Computed values

Compound, Space group, Functional, ε′(633 nm), Imaginary part of the dielectric function at 633 nm
tetragonal Pd9Au2In, P4/mmm, r²SCAN, -11, 17
orthorhombic LaPd2In, Pmma, r²SCAN, -2.2, 18
tetragonal EuCu2Si2, I4/mmm, r²SCAN, 0.07, 12
Sc2TiMnSi2, P-4m2, r²SCAN, 3.3, 18
tetragonal Ba2Au5Si2, P4/mmm, r²SCAN, -2.2, 9.8
rhombohedral Pd3Ge4, R-3m, r²SCAN, -7.2, 18
orthorhombic Mg2Pd2Zn, Immm, r²SCAN, -6.4, 8.8
trigonal Au2ZnGa2, P-3m1, r²SCAN, -3.3, 32
rhombohedral BaMg4AgZn2, R-3m, r²SCAN, -12, 25
MoRhP, P-62m, r²SCAN, -1.7, 26
triclinic AgAl6, P-1, r²SCAN, -32, 34
Ta2Rh3Pd3, Pmmm, r²SCAN, 19, 44